Computed values

Compound & Case & Method & Remark & Result \\
\hline
hydroxylated monoclinic ZrO2(-111), with 4.5 bridging OH per nm² & surface Zr atom (bonded to 7 O, and to O of the adsorbate; 1.5 Å below the adsorbate-free surface's top heavy atom) beside reacted tBuCOOH (split into C5H9O2 (on Zr) and H (on O)), coverage 0.75 per nm² & r²SCAN ΔSCF on r²SCAN+rVV10 geometries & its lab check passed, but had no case like this; other products may be lower; less sure for a transition metal in a compound & binding energy offset of the zirconium 3d5/2 photoemission peak from the substrate's own peak 0.56 eV; initial-state component of the Zr 3d5/2 binding energy shift with respect to the substrate line 0.53 eV; ΔBE_final(Zr 3d5/2) vs. substrate peak 0.03 eV \\
low-cristobalite SiO$_2$ (101) facet terminated by single silanols at 4.9/nm² & Zr atom (in C8H26N4Zr; bonded to 4 N, and to 2 O of the surface) of reacted Zr(NMe2)4 (turned into C8H26N4Zr (with H2 from the slab, on O)), coverage 0.61 per nm² & PBEsol ΔSCF on r²SCAN+rVV10 geometries & not checked against measurements; other products may be lower; less sure for a transition metal in a compound & core-level Zr 3d5/2 binding-energy shift (relative to Zr bonded to 4 N in gaseous Zr(NMe2)4) 1.64 eV \\
bare (100)-oriented silicon surface with asymmetric dimers in a primitive (2×2) pattern & Zr atom (in Cl2Zr; bonded to 2 Cl, and to 3 Si of the surface) of reacted ZrCl4 (split into Cl2Zr (on Si) and 2 × Cl (on Si)), coverage 0.85 per nm² & HSE06 ΔSCF on r²SCAN+rVV10 geometries & not checked against measurements; other products may be lower; less sure, as electrons probably drifted into a level that the hole pulls down; less sure for a transition metal in a compound & ΔBE(Zr 3d5/2) vs. gas-phase ZrCl$_4$ (reference Zr bonded to 4 Cl) -3.74 eV \\